First-principles data

compound & space group & case & theory & remark & result \\
\hline
monoclinic Sn4SeS3C4N4F4 & Pm & - & B3LYP & - & calculated band gap 3.86 eV \\
monoclinic CoFCl & P2_1/m & 2D sheet, 2 layers & r²SCAN & - & ionization potential 6.59 eV \\
LaYRuPd & F-43m & Ag substituting for Ru, 1 in 8 & MS0 & - & density of states within about 0.4 eV of the Fermi level 0.511 states/eV per atom \\
tetragonal YTi2Co2(100) & I4/mmm & 8.2 Å film & LDA & doubtful: it includes the strain energy of another functional's geometry & surface energy 2.22 J/m2 \\
MoPd3 & I4/mmm & - & HSE & - & density of states within about 0.2 eV of the Fermi level 0.512 states/eV per atom; mean Fermi velocity 5.605 10⁵ m/s \\
tetragonal Mg6ZrS8 & I4/mmm & point defect P_{S} (6-fold site), 1 in 16 & HSE & - & calculated gap between filled and empty levels 0.000 eV \\
tetragonal VSnO4(100) & I4_1md & 9.8 Å film & r²SCAN & - & surface energy 0.74 J/m2 \\
monoclinic Rh3Cu7 & C2/m & - & GGA-PBEsol & - & bulk modulus 201 GPa \\